formula & space group & functional & result \\
\hline
monoclinic Na$_2$RhF$_8$ & C2/m, No. 12 & r2SCAN & convex hull distance ΔE$_{hull}$ 23 meV/atom; cohesive energy per atom 3.30 eV/atom; density 3.31 g/cm^3 \\
CoRh2Al8 & Immm & r2SCAN & volume-normalised absorption cross-section of a small spherical particle in water over 400–700 nm 11 μm²/μm³; volume-normalised absorption cross-section of a small spherical particle in water over 700–1350 nm 5.8 μm²/μm³ \\
CaCuPu2O8 & Cmmm & r2SCAN & N$_v$ at 300 K 2e+20 cm^-3; energy offset ΔE to the next same-spin valence band 0.17 eV; absolute energy difference between the majority- and minority-spin VBMs 0.67 eV \\
orthorhombic Y$_3$Fe$_2$Si$_3$ & Cmcm, No. 63 & r2SCAN & d ln M/d ln V 1.17; bulk modulus 91.7 GPa \\
monoclinic chromium antimony triselenide & P2$_1$/m, No. 11 & r2SCAN+rVV10 & Cr-site μ$_{spin}$ magnitude (incl. SOC) 3.02 μB; spin contribution to the total magnetic moment with SOC 3.00 μB per formula unit \\
trigonal Sc$_2$ZrN$_3$ & P$\bar{3}$m1, No. 164 & r2SCAN & average volume per atom 11.6 Å^3/atom \\
YScRh4 & F-43m & r2SCAN & E$_f$ -0.75 eV/atom \\
rhombohedral Sb$_4$S$_3$ & R$\bar{3}$m, No. 166 & r2SCAN+rVV10 & Drude plasma frequency 1.18 eV; rms band velocity at the Fermi level 3.92 ×10⁵ m/s; resistivity–mean free path product (ρλ) 145 ×10⁻¹⁶ Ω m²; minimum unscreened plasma frequency 0.37 eV; ħω_p (max) 1.42 eV; resistivity scaling figure of merit ρλ for the best axis 101 ×10⁻¹⁶ Ω m² \\